DFT results

Within DFT (r2SCAN), tetragonal Ag$_3$Zn$_4$Ga (space group #123) is found to have an electrons per atom (filled shells, Ag 4d) of 9.9, a band centre from the Fermi level (filled shells, Ag 4d) of -5.48 eV, an electrons per atom (filled shells, Zn 3d) of 10, a band centre from the Fermi level (filled shells, Zn 3d) of -7.92 eV, an electrons per atom (filled shells, Ga 4s) of 1.4 and a band centre from the Fermi level (filled shells, Ga 4s) of -6.29 eV.
hexagonal ordered Ta$_2$Ga$_{0.5}$Al$_{0.5}$B (space group #187) was studied in DFT (r2SCAN), where its electrons per atom (filled shells, Ta 5d) equals 3.9, its band centre from the Fermi level (filled shells, Ta 5d) equals -2.76 eV, its electrons per atom (filled shells, Ga 4s) equals 1.2, its band centre from the Fermi level (filled shells, Ga 4s) equals -6.34 eV, its electrons per atom (filled shells, Ga 4p) equals 2.2 and its band centre from the Fermi level (filled shells, Ga 4p) equals -2.94 eV.